Calculations on a sheet of InGaTe2 with rev-vdW-DF2 yield a computed VBM–CBM gap of 1.33 eV.

With PBEsol, we obtain for VSnO4 (Cmmm) (+2.4% shear strain between [100] and [001]) a mean NN distance of 1.940 Å, a minimum first-shell coordination distance d_min of Sn of 2.045 Å and a longest Sn–X distance (X = first-shell neighbor) of 2.077 Å.

Calculations on rhombohedral lithium scandium tetrafluoride (R-3m) (P = 7.5 GPa) with PBE yield a volume change of -9.359 %.

Calculations on monoclinic PdPt2NiSi4 (Pm) with r2SCAN yield a volumetric mass density of 9.722 g/cm^3, a mean NN distance of 2.374 Å, an a-axis lattice constant of 5.453 Å, a length of lattice vector b of 3.521 Å, a lattice constant c of 5.939 Å and a lattice angle β of the conventional cell of 90.08 deg.

Calculations on rhombohedral Li2TaNbS6 (R3) with MACE-MPA-0 (machine-learned potential) yield a C11 of 55.74 GPa, a C12 of 39.47 GPa, a C13 of 25.64 GPa, a C33 of 86.54 GPa and a C44 of -21.33 GPa.

With PBE, we obtain for TbMn2OsB4 (Cmcm) a formation energy per atom of -0.30 eV per atom.

With PBE, we obtain for orthorhombic lead(II) oxide (Pmn21) a m_h* (harmonic average over directions) of 2.092 mₑ.

Calculations on monoclinic YScTa2O8 (P2) (ε_[010] = +0.8%, uniaxial) with PBEsol (remark: doubtful) yield an average electron effective mass of 1.72 mₑ.

With PBEsol, we obtain for HfWN2 (P3m1) (remark: doubtful: it includes the strain energy of another functional's geometry) a formation energy per atom of -1.15 eV per atom.

Calculations on α-Si3N4 (P31c) (+3% shear strain between [1-100] and [0001]) with GFN1-xTB (tight binding) (remark: doubtful) yield a m_h* (harmonic average over directions) of 2.400 mₑ.

With PBE+U, we obtain for Fe5SbO8 (C2) a computed gap between occupied and unoccupied bands at the sampled k-points (may overestimate the band gap, reported as 0 below 0.1 eV) of 1.26 eV.

Calculations on rock-salt lutetium monosulfide (Fm-3m) (-2% (110) biaxial strain) with PBE+D3(BJ) yield a strain energy per atom of 9.056 meV per atom and an average in-plane normal stress (+ tensile, − compressive) of -4.210 GPa.